Computed values

1. rock-salt calcia (space group No. 225): PBEsol+D4 static ε_r 15.3; vs experimental value: static permittivity = 12 (NaCl type)
2. B1 common salt, +3% [111] uniaxial strain, lateral dimensions fixed: PBE+D3 static ε_r 7.4; vs experimental value: unstrained NaCl (halite, Fm-3m): static permittivity = 5.9 (at 1 MHz)